With PBEsol, we obtain for MnPt5 in Cmmm a magnetization M of 0.74 μB per atom. Calculations on a (110)-oriented MgVO3 surface in Cmcm (9.3 Å film) with N12-SX yield a magnetization M of 0.20 μB per atom. With r²SCAN, we obtain for a (100)-oriented TiFePt2 surface in I4/mmm (3.8 Å film) (remark: doubtful) a magnetization M of 0.62 μB per atom. Calculations on a (11-20)-oriented Rb2NaMnH6 surface in P-3m1 (5.9 Å film) with HSE06 yield a magnetization M of 0.20 μB per atom. Calculations on a (110)-oriented MnNi2Al3 surface in P4/mmm (7.9 Å film) with HSE12 yield a magnetization M of 0.55 μB per atom. Calculations on a (101)-oriented Mn3Ni2 surface in P4/mmm (10.8 Å film) with r²SCAN yield a magnetization M of 2.76 μB per atom. With PBEsol, we obtain for a (110)-oriented V3S4 surface in C2/m (15.3 Å film) (remark: not the ground state) a magnetization M of 0.31 μB per atom. With PBEsol+U, we obtain for BaMnAs2O8 in C2/m (remark: not the ground state) a magnetization M of 0.25 μB per atom. With PBEsol, we obtain for the (11-20) surface of NaLiCuF6 in P312 (5.0 Å film) a magnetization M of 0.11 μB per atom. Calculations on a (001)-oriented USb surface in Fm-3m (12.2 Å film) with PBEsol yield a magnetization M of 1.34 μB per atom. Calculations on VNbO4 in Cmm2 with BEEF-vdW yield a magnetization M of 0.31 μB per atom. With r²SCAN, we obtain for a (110)-oriented TiMn2Sb surface in Fm-3m (4.2 Å film) (remark: doubtful) a magnetization M of 1.26 μB per atom. Calculations on the (100) surface of CoNi2Cu in I4/mmm (5.2 Å film) with r²SCAN yield a magnetization M of 0.81 μB per atom. Calculations on a (10-11)-oriented Ce2SeF4 surface in R-3m (3.5 Å film) with SOGGA yield a magnetization M of 0.29 μB per atom. With PBEsol+D3(BJ)-ATM, we obtain for a (001)-oriented B1 NpSb surface (18.4 Å film) a magnetization M of 1.97 μB per atom. Calculations on a (11-20)-oriented LaIrSbO6 surface in P312 (10.6 Å film) with PBEsol yield a magnetization M of 0.11 μB per atom. Calculations on Mo2Br7Cl in Cm with HSE06 yield a magnetization M of 0.20 μB per atom. Calculations on a (10-10) surface slab of TaCrAlC (about 8 Å thick (on the ordered crystal's own axes)) with HSE06 yield a magnetization M of 0.58 μB per atom. With OFR2, we obtain for BaSrCo3O5 in Imm2 a magnetization M of 0.69 μB per atom. Calculations on a (110)-oriented FeCoPt4Ni4 surface in P4mm (3.8 Å film) with PBEsol yield a magnetization M of 0.97 μB per atom. With HSE06, we obtain for a (100)-oriented Fe3Ir surface in Pmmn (6.0 Å film) a magnetization M of 2.55 μB per atom. With v2-sregTM, we obtain for a (110) surface slab of Fe5CoNi4 (about 8 Å thick ({310} on the underlying tetragonal axes), with Mn for the outermost Fe) a magnetization M of 1.93 μB per atom. Calculations on DyPtGa in Pnma with PBEsol yield a magnetization M of 1.57 μB per atom. Calculations on a (001)-oriented V2O3 surface in C2/m (12.9 Å film) with PBEsol yield a magnetization M of 0.10 μB per atom. With r²SCAN+D3(BJ), we obtain for MgCu2Zn3O6 in P31m a magnetization M of 0.17 μB per atom. With r²SCAN, we obtain for a (10-11) surface slab of Mn3Sn2 (about 9 Å thick, with Pb for the outermost Sn) (remark: doubtful: the result may owe much to the strain of another method's geometry) a magnetization M of 1.65 μB per atom. Calculations on Ti6Co5Ir in Immm with PBEsol yield a magnetization M of 0.40 μB per atom. Calculations on a (11-20)-oriented WCr3Al2C2 surface in P3m1 (5.7 Å film) with PBEsol yield a magnetization M of 0.41 μB per atom. With r²SCAN, we obtain for Mn3Co2Te6 in R-3 a magnetization M of 1.38 μB per atom. Calculations on Sr2ZnReO6 in I4/m with r²SCAN yield a magnetization M of 0.10 μB per atom. With PBEsol, we obtain for the (10-11) surface of IrCo in P-3m1 (4.4 Å film) a magnetization M of 0.89 μB per atom. Calculations on ZrTaCo4 in F-43m with PBEsol yield a magnetization M of 0.20 μB per atom.